Computed values

formula, symmetry, theory, average DOS within approximately ±0.2 eV of the Fermi level [states/eV per atom], spin polarisation in the vicinity of the Fermi level [%], max. atomic spin moment ms [μB]
Al4 Pt2 Ru1, C2/m, MS0, 0.347, -9.98, 0.342